formula & symmetry & case & functional & remark & result \\
\hline
diamond-cubic Ge & No. 227 & P–vacancy pair (E center) (PGe–VGe), at the measured lattice, charge 0, spin 1/2, about Cs symmetry, nucleus: Ge with 3 Ge at 2.47 to 2.56 Å, 3.51 Å from the atom with the most spin, mean of 2 alike & PBEsol on HSE06 geometries & probably depends on the cell's size; sensitive to the k-mesh & atomic spin population (Voronoi partitioning) 0.038 electrons \\
beta-Si$_{3}$N$_{4}$ & - & substitutional Re impurity at the Si site (ReSi), charge 0, spin 1/2, about Cs symmetry, nucleus: Re with 5 N at 1.89 to 2.58 Å, part of the defect and with the most spin & PBEsol on HSE06 geometries & - & atomic spin population (Voronoi partitioning) 0.635 electrons \\
monoclinic HfO$_{2}$ & No. 14 & S–Si complex (SO–SiHf), charge +1, spin 1/2, on the O site with 4 Hf at a mean 2.20 Å, about C1 symmetry, nucleus: S with 1 Si at 2.18 Å, 1 O at 2.35 Å and 3 Hf at 2.57 to 2.76 Å, part of the defect and with the most spin & HSE06 & this charge is never the stable one & atomic spin population (Voronoi partitioning) 0.488 electrons; atomic s spin population ρ$_{s}$ (PAW sphere) 0.014 electrons; N$_{p}$↑ − N$_{p}$↓ in the atom's PAW sphere 0.318 electrons; d-projected spin magnetization within the atom's PAW sphere 0.004 electrons \\
wurtzite GaN & - & Mn–N complex (Mn$_\text{Ga}$–N$_\text{i}$), charge 0, spin 5/2, about C1 symmetry, nucleus: Mn with 5 N at 1.89 to 2.07 Å, part of the defect and with the most spin & PBEsol on HSE06 geometries & a state with opposed spins is lower; not HSE06's ground state & atomic spin population (Voronoi partitioning) 3.584 electrons \\
zinc blende GaAs & - & B–vacancy complex (BGa–VGa), charge -2, spin 1/2, about Cs symmetry, nucleus: Ga with 4 As at 2.44 to 2.50 Å, 2.5 Å from the atom with the most spin, mean of 2 alike & r²SCAN on HSE06 geometries & - & atomic spin population (Voronoi partitioning) 0.011 electrons \\
4H-SiC & - & Al–Be complex (AlSi–BeSi), 4H polytype, charge 0, spin 1/2, on the hexagonal site of Si and the quasi-cubic site of Si, about Cs symmetry, nucleus: Si with 4 C at 1.87 to 1.91 Å, 1.87 Å from the atom with the most spin, mean of 2 alike & r²SCAN on HSE06 geometries & the ground state is unsure; may be spin-contaminated & atomic spin population (Voronoi partitioning) -0.001 electrons \\
m-ZrO$_{2}$ & - & F–Nb complex (FO–NbZr), charge 0, spin 1, on the O site with 3 Zr at a mean 2.09 Å, about C1 symmetry, nucleus: Zr with 7 O at 2.06 to 2.27 Å, 3.38 Å from the atom with the most spin & PBEsol on HSE06 geometries & - & atomic spin population (Voronoi partitioning) 0.021 electrons \\
ZrHfO$_{4}$ & No. 7 & Mg–W complex (MgHf–WHf), polar orthorhombic phase, Hf and Zr in alternate (001) planes, charge -2, spin 1, about C1 symmetry, nucleus: Zr with 7 O at 2.03 to 2.26 Å, 3.4 Å from the atom with the most spin & HSE06 & - & atomic spin population (Voronoi partitioning) 0.006 electrons; atomic s spin population ρ$_{s}$ (PAW sphere) 0.003 electrons; d-projected spin magnetization within the atom's PAW sphere 0.004 electrons \\
wurtzite AlN & No. 186 & Hf–H complex (Hf$_\text{Al}$–H$_\text{i}$), charge +1, spin 1/2, about Cs symmetry, nucleus: Al with 4 N at 1.88 to 1.90 Å, 3.91 Å from the atom with the most spin, mean of 2 alike & HSE06 & this charge is never the stable one & atomic spin population (Voronoi partitioning) 0.013 electrons; atomic s spin population ρ$_{s}$ (PAW sphere) 0.003 electrons; N$_{p}$↑ − N$_{p}$↓ in the atom's PAW sphere 0.007 electrons; d-projected spin magnetization within the atom's PAW sphere 0.002 electrons \\
hexagonal La2O3 & P-3m1 & Al on La's site next to a vacancy of O, charge +1, spin 1/2, on the O site with 6 La at a mean 2.73 Å, about Cs symmetry, nucleus: La with 7 O at 2.32 to 2.73 Å, 7.43 Å from the atom with the most spin, mean of 2 alike & PBEsol on HSE06 geometries & - & atomic spin population (Voronoi partitioning) 0.002 electrons \\
zinc blende SiGe & No. 216 & substitutional Zn impurity at the Si site (ZnSi), an ordered alloy, charge 0, spin 1, about C3v symmetry, nucleus: Si with 4 Ge at 2.37 to 2.41 Å, 2.37 Å from the atom with the most spin, mean of 3 alike & DD-PBE0 on HSE06 geometries & probably depends on the cell's size & atomic spin population (Voronoi partitioning) 0.013 electrons \\
diamond cubic Si & - & Au–Ge complex (AuSi–GeSi), charge 0, spin 3/2, about C3v symmetry, nucleus: Ge with 3 Si at 2.38 Å and 1 Au at 2.52 Å, part of the defect, 2.52 Å from the atom with the most spin & PBEsol on HSE06 geometries & the ground state is unsure & atomic spin population (Voronoi partitioning) 0.245 electrons \\
Si2N2O & Cmc21 & F on O's site next to P on Si's site, charge -1, spin 1/2, about C1 symmetry, nucleus: Si with 1 O at 1.64 Å and 3 N at 1.66 to 1.76 Å, 3.42 Å from the atom with the most spin, mean of 2 alike & DD-PBE0 on HSE06 geometries & this charge is never the stable one & atomic spin population (Voronoi partitioning) 0.018 electrons \\
alpha-Al2O3 & R-3c & interstitial Pt, charge +1, spin 1/2, about C1 symmetry, nucleus: Pt with 5 O at 2.02 to 2.31 Å and 1 Al at 2.19 Å, part of the defect and with the most spin & DD-PBE0 on HSE06 geometries & - & atomic spin population (Voronoi partitioning) 0.683 electrons \\
rutile SnO2 & P42/mnm & N on O's site next to Zn on Sn's site, charge -2, spin 1/2, about C2v symmetry, nucleus: Sn with 6 O at 2.02 to 2.07 Å, 4.72 Å from the atom with the most spin & HSE06 & - & atomic spin population (Voronoi partitioning) -0.001 electrons; atomic s spin population ρ$_{s}$ (PAW sphere) -0.001 electrons; N$_{p}$↑ − N$_{p}$↓ in the atom's PAW sphere -0.001 electrons \\
cubic In$_{2}$O$_{3}$ & - & substitutional Cr impurity at the In site (CrIn), charge +2, spin 1/2, on the In site with 6 O at a mean 2.19 Å, about C2 symmetry, nucleus: Cr with 6 O at 1.73 to 2.24 Å, part of the defect and with the most spin & PBEsol on HSE06 geometries & - & atomic spin population (Voronoi partitioning) 1.002 electrons \\
ZB InP & - & C–vacancy complex (CP–VP), charge +1, spin 1/2, about Cs symmetry, nucleus: In with 3 P at 2.52 Å, 4.43 Å from the atom with the most spin, mean of 2 alike & HSE06 & this charge is never the stable one & atomic spin population (Voronoi partitioning) 0.155 electrons; atomic s spin population ρ$_{s}$ (PAW sphere) 0.006 electrons; N$_{p}$↑ − N$_{p}$↓ in the atom's PAW sphere 0.066 electrons; d-projected spin magnetization within the atom's PAW sphere 0.004 electrons \\
tetragonal TiSrO$_{3}$ & - & substitutional Ag impurity at the Ti site (AgTi), charge -1, spin 1, about C1 symmetry, nucleus: Ti with 6 O at 1.88 to 2.04 Å, 3.94 Å from the atom with the most spin & PBEsol on HSE06 geometries & some of the distortion may be the host's own & atomic spin population (Voronoi partitioning) 0.022 electrons \\
hafnon (HfSiO$_{4}$) & - & Ti–Y complex (TiHf–YHf), charge 0, spin 1/2, about C1 symmetry, nucleus: Y with 8 O at 2.20 to 2.43 Å, part of the defect, 2.33 Å from the atom with the most spin & HSE06 & - & atomic spin population (Voronoi partitioning) 0.000 electrons; d-projected spin magnetization within the atom's PAW sphere -0.001 electrons \\
ZrSiO4 & I41/amd & Y on Zr's site next to interstitial H, charge -1, spin 1/2, about C1 symmetry, nucleus: O with 1 Si at 1.61 Å and 2 Zr at 2.16 to 2.20 Å, 2.16 Å from the atom with the most spin & r²SCAN on HSE06 geometries & this charge is never the stable one & atomic spin population (Voronoi partitioning) 0.035 electrons \\
rutile GeO2 & P42/mnm & Ag on Ge's site, charge 0, spin 1/2, about D2h symmetry, nucleus: Ag with 6 O at 1.96 to 2.05 Å, part of the defect and with the most spin & DD-PBE0 on HSE06 geometries & - & atomic spin population (Voronoi partitioning) 0.412 electrons \\
C & No. 227 & Be–Sn complex (BeC–SnC), charge -1, spin 1/2, about C3v symmetry, nucleus: C with 3 C at 1.50 to 1.51 Å and 1 Sn at 1.93 Å, 3.3 Å from the atom with the most spin, mean of 3 alike & r²SCAN on HSE06 geometries & - & atomic spin population (Voronoi partitioning) 0.023 electrons \\
cubic Y2O3 & Ia-3 & Sc on Y's site, charge +1, spin 1/2, on the Y site with 6 O at a mean 2.28 Å, about C1 symmetry, nucleus: Y with 6 O at 2.22 to 2.34 Å, 2.34 Å from the atom with the most spin & HSE06 & - & atomic spin population (Voronoi partitioning) -0.011 electrons; atomic s spin population ρ$_{s}$ (PAW sphere) -0.002 electrons; N$_{p}$↑ − N$_{p}$↓ in the atom's PAW sphere -0.005 electrons; d-projected spin magnetization within the atom's PAW sphere -0.012 electrons; atomic f spin population ρ$_{f}$ (PAW sphere) 0.001 electrons \\